DFT results

formula, case, method, remark, total electron-impact ionization cross section at 8 eV [Å²], total electron-impact ionization cross section at 10 eV [Å²], total electron-impact ionization cross section at 12 eV [Å²], total electron-impact ionization cross section at 15 eV [Å²], total electron-impact ionization cross section at 20 eV [Å²], total electron-impact ionization cross section at 30 eV [Å²]
gaseous Ru(EtCp)Et(CO), name: carbonyl(ethyl)(ethylcyclopentadienyl)ruthenium, binary-encounter-Bethe (BEB) theory on Hartree-Fock orbitals with an ωB97M-V threshold, not checked against measurements; Hartree-Fock's electronic state may differ from DFT's, 0.144, 0.773, 2.08, 4.49, 10.2, 19.3